HgMg4S2Te3 (No. 160) by MACE-MPA-0 (machine-learned potential) => elastic constant C44 12.94 GPa, Poisson's ratio (Hill average) 0.342, longitudinal speed of sound in a polycrystal 3.870 km/s, transverse speed of sound in a polycrystal 1.897 km/s, elastic Debye temperature 203.1 K
HgPbO3 (No. 161) by MACE-MPA-0 (machine-learned potential) => elastic constant C44 39.39 GPa, highest zone-centre vibration of the computed cell 561.2 cm⁻¹, Poisson's ratio (Hill average) 0.335, longitudinal speed of sound in a polycrystal 3.960 km/s, transverse speed of sound in a polycrystal 1.972 km/s, elastic Debye temperature 268.4 K
LaNiBi (F-43m) by PBEsol => elastic constant C44 28.40 GPa, Poisson's ratio (Hill average) 0.277, longitudinal speed of sound in a polycrystal 3.852 km/s, transverse speed of sound in a polycrystal 2.138 km/s, elastic Debye temperature 244.9 K
V4CrFe (P4/mmm) by PET-OMat-S (machine-learned potential) => elastic constant C44 50.47 GPa, Poisson's ratio (Hill average) 0.356, longitudinal speed of sound in a polycrystal 6.419 km/s, transverse speed of sound in a polycrystal 3.034 km/s, elastic Debye temperature 438.1 K
Cd3SSeTe (No. 156) by Stillinger-Weber (force field) => elastic constant C44 26.49 GPa, Poisson's ratio (Hill average) 0.268, longitudinal speed of sound in a polycrystal 3.948 km/s, transverse speed of sound in a polycrystal 2.223 km/s, elastic Debye temperature 240.7 K
In2SSe2 (No. 109) by PET-OMat-S (machine-learned potential) => elastic constant C44 13.59 GPa, Poisson's ratio (Hill average) 0.220, longitudinal speed of sound in a polycrystal 3.033 km/s, transverse speed of sound in a polycrystal 1.817 km/s, elastic Debye temperature 182.6 K
TaTi2Mo5 (No. 139) by PET-OMAD-S (machine-learned potential) => elastic constant C44 33.35 GPa, Poisson's ratio (Hill average) 0.390, longitudinal speed of sound in a polycrystal 5.032 km/s, transverse speed of sound in a polycrystal 2.135 km/s, elastic Debye temperature 287.9 K
TiNb2Si2C5 (No. 160) by PET-OMat-S (machine-learned potential) => elastic constant C44 34.45 GPa, Poisson's ratio (Hill average) 0.345, longitudinal speed of sound in a polycrystal 7.571 km/s, transverse speed of sound in a polycrystal 3.683 km/s, elastic Debye temperature 528.4 K